Calculations on LaCoBN (#129) (spin-orbit: if heavy) with r²SCAN yield a logarithmic average phonon frequency ω_log in r2SCAN, including any spin-orbit correction of 23.2 meV and a r2SCAN λ⟨ω²⟩ with spin-orbit correction where applied of 363 meV².
With r²SCAN, we obtain for Ba₂Zn₅Ga₃ (#38) (spin-orbit: if heavy) a logarithmic average phonon frequency ω_log in r2SCAN, including any spin-orbit correction of 9.7 meV, a clean-limit London penetration depth (r2SCAN, with any spin-orbit correction) of 62 nm, a r2SCAN superconducting coherence length in the clean limit, including any spin-orbit correction of 347 nm, a spread of the SC gap Δ(k) over the FS (r2SCAN, incl. any SOC correction) of 32 % and a r2SCAN λ⟨ω²⟩ with spin-orbit correction where applied of 87 meV².
Calculations on TiV₄C₅ (#166) (spin-orbit: if heavy) with r²SCAN yield a logarithmic average phonon frequency ω_log in r2SCAN, including any spin-orbit correction of 29.4 meV, a clean-limit London penetration depth (r2SCAN, with any spin-orbit correction) of 68 nm, a r2SCAN superconducting coherence length in the clean limit, including any spin-orbit correction of 29 nm, a spread of the SC gap Δ(k) over the FS (r2SCAN, incl. any SOC correction) of 66 % and a r2SCAN λ⟨ω²⟩ with spin-orbit correction where applied of 1180 meV².
With r²SCAN, we obtain for YB (Cmcm) (spin-orbit: if heavy) a logarithmic average phonon frequency ω_log in r2SCAN, including any spin-orbit correction of 25.1 meV, a clean-limit London penetration depth (r2SCAN, with any spin-orbit correction) of 52 nm, a r2SCAN superconducting coherence length in the clean limit, including any spin-orbit correction of 619 nm, a spread of the SC gap Δ(k) over the FS (r2SCAN, incl. any SOC correction) of 104 % and a r2SCAN λ⟨ω²⟩ with spin-orbit correction where applied of 675 meV².
With r²SCAN, we obtain for ScZr₃N₃ (#8) (spin-orbit: if heavy) a logarithmic average phonon frequency ω_log in r2SCAN, including any spin-orbit correction of 30.8 meV, a clean-limit London penetration depth (r2SCAN, with any spin-orbit correction) of 72 nm, a r2SCAN superconducting coherence length in the clean limit, including any spin-orbit correction of 4286 nm and a r2SCAN λ⟨ω²⟩ with spin-orbit correction where applied of 525 meV².
Calculations on AlTi₄N₅ (#139) (spin-orbit: if heavy) with r²SCAN yield a logarithmic average phonon frequency ω_log in r2SCAN, including any spin-orbit correction of 33.1 meV, a clean-limit London penetration depth of 43 nm, a r2SCAN superconducting coherence length in the clean limit, including any spin-orbit correction of 26 nm, a spread of the SC gap Δ(k) over the FS (r2SCAN, incl. any SOC correction) of 29 % and a r2SCAN λ⟨ω²⟩ with spin-orbit correction where applied of 1442 meV².
With r²SCAN, we obtain for Cs7Ag4 (C2/m) (spin-orbit: if heavy) a logarithmic average phonon frequency ω_log in r2SCAN, including any spin-orbit correction of 3.1 meV and a product λ⟨ω²⟩ of EPC constant and mean square phonon frequency of 4 meV².
With r²SCAN, we obtain for Al₃B (#166) (spin-orbit: if heavy) a logarithmic average phonon frequency ω_log in r2SCAN, including any spin-orbit correction of 28.2 meV, a clean-limit London penetration depth (r2SCAN, with any spin-orbit correction) of 25 nm, a r2SCAN superconducting coherence length in the clean limit, including any spin-orbit correction of 2417 nm and a r2SCAN λ⟨ω²⟩ with spin-orbit correction where applied of 518 meV².